DFT results

Within optB88-vdW, SnHfSe₄ in P2/m is found to have a DOS at the Fermi level of 0.270 states/eV per atom.
Within revPBE, Ni₂Ge₃ in P3̄m1 is found to have a volume of 15.6 A^3/atom.
LaCuOSe in P4/nmm (-1% biaxial strain in the (001) plane) was studied in DFT-PBE, where its minimum optical phonon frequency ω_min at the Γ point (imaginary modes negative) equals 59.88 cm⁻¹, its average electronic part of the relative permittivity equals 8.082 and its directionally averaged long-wavelength refractive index equals 2.843.
Within DFT-PBEsol, ordered Sn₀.₄Si₀.₆ in Imm2 (biaxially strained by -1% in the (100) plane) is found to have an electronic density of states near the Fermi level (within about 0.2 eV) of 0.048 states/eV per atom, a total energy per atom referenced to zero strain of 2.254 meV/atom and an average in-plane stress (σ_xx + σ_yy)/2 (tensile > 0) of -1.458 GPa.
Within DFT-PBE, Ga₁₃Mn₄Ca₇ in Pm is found to have a volume of 21.4 A^3/atom.
Within DFT (r2SCAN), VLi₂Te₂ in P4̄m2 is found to have an electronic density of states near the Fermi level (within about 0.2 eV) of 0.333 states/eV per atom, a spin polarisation of the electronic states near the Fermi level of 100 % and a largest atomic spin magnetic moment of 2.539 Bohr magnetons.
MoTiN₂ in P6̄m2 was studied in WC, where its electronic density of states near the Fermi level (within about 0.2 eV) equals 0.599 states/eV per atom and its average Fermi velocity equals 2.574 10⁵ m/s.
Within SCAN, HfS2 in Fm-3m is found to have a volume of 19.7 A^3/atom.
Nb₂CN in P4/mmm was studied in PET-OMat-S (machine-learned potential), where its ΔH_f equals -0.73 eV per atom.
ordered Zr₀.₅Hf₀.₅MoSi₂ in Pmm2 was studied in DFT (r2SCAN), where its ΔH_f equals -0.35 eV per atom.
Within DFT-PBE, FeZr₅Sb₃ in P6₃/mcm is found to have a cell parameter a of 8.649 angstrom and a unit-cell parameter c of 5.795 angstrom.
Within GW (G0W0@PBE), Ga₂InN₃ in P3m1 is found to have a calculated band gap E_g of 1.23 eV.